- bare Au(111) substrate, ordered monolayer of the alkyne C8H6 (R-C≡CH → RCC* + ½ H2, R = phenyl), 3.92 molecules/nm², 2 per cell: optB88-vdW on rev-vdW-DF2 geometries (remark: not checked against measurements; without the herringbone reconstruction) SAM formation energy per molecule vs the unfunctionalized surface and gas-phase precursor (negative if exothermic) -0.24 eV